Computed values

We ran a mean-field microkinetic model on r²SCAN+rVV10//rev-vdW-DF2 (worse than guessing on published processes) on two-step thermal ALD of Mo on Mo(110) (first CpMo(CO)2(NO), then NH<sub>3</sub>) (doses: 10 Pa for 2 s then 100 Pa for 10 s, with 5 s purges) (remark: this model missed its lab check; the model has no sink for the precursor's carbon, so any that stays limits growth; no growth of Mo, with solid C favoured; that may be false, as this functional puts deposition too far uphill) and found that its net Mo growth per cycle (100 °C) is 0.00 atoms/nm², its net Mo growth per cycle (200 °C) is 0.00 atoms/nm², its net Mo growth per cycle (300 °C) is 0.00 atoms/nm² and its net Mo growth per cycle (400 °C) is 0.00 atoms/nm².
We ran a mean-field microkinetic model on RPBE//rev-vdW-DF2 (worse than guessing on published processes) on thermal AB-cycle ALD of MoSi<sub>2</sub> (A = MoF<sub>6</sub>, B = SiH<sub>3</sub>CH<sub>3</sub>) on Si-terminated tetragonal MoSi<sub>2</sub>(112) (doses: 10 Pa for 2 s then 100 Pa for 10 s, with 5 s purges) (remark: this model missed its lab check; some by-products' volatility is assumed; saturation is unsure, as dense layers rebuild the surface; no growth of MoSi2; that may be false, as this functional puts deposition too far uphill) and found that its net Mo growth per cycle (400 °C) is -0.075 atoms/nm² and its net Si growth per cycle (400 °C) is -0.16 atoms/nm².
We ran a mean-field microkinetic model on RPBE//rev-vdW-DF2 (worse than guessing on published processes) on thermal ALD of Mo3Si on Si-terminated Mo3Si(110) from Mo(PF3)6, then SiH4 (doses: 10 Pa for 2 s then 100 Pa for 10 s, with 5 s purges) (remark: this model missed its lab check; no growth of Mo3Si; that may be false, as this functional puts deposition too far uphill) and found that its net Mo growth per cycle (100 °C) is 0.00 atoms/nm², its net Si growth per cycle (100 °C) is 0.00 atoms/nm², its net Mo growth per cycle (200 °C) is 0.00 atoms/nm², its net Si growth per cycle (200 °C) is 0.00 atoms/nm², its net Mo growth per cycle (300 °C) is 0.00 atoms/nm² and its net Si growth per cycle (300 °C) is 0.00 atoms/nm².